[DFT-r2SCAN] tetragonal DyCu2Ga2 (I4/mmm), at the lattice parameters of DyCu2Si2 (remark: doubtful: the cells may be in different spin or electronic states, so their differences needn't come from the stated change): density of states within about 0.2 eV of the Fermi level = 0.724 states/eV per atom, spin polarisation near the Fermi level = -34.67 %